First-principles data

formula, symmetry, functional, result, experimental value
RbZn2AsTe, Pnma, HSE06, theoretical E_g^dir 1.44 eV; density ρ 5.15 g/cm^3; E_compound − E_competing phases 33 meV atom⁻¹, -
Bi2GeO5, Cmc2_1, HSE06, theoretical E_g^dir 3.85 eV, "Bi2GeO5 (orthorhombic, Cmc21): optical gap 3.35 eV (powder, nanostructure, from absorption edge near 370 nm, nanosheet microflowers, UV-vis diffuse reflectance)"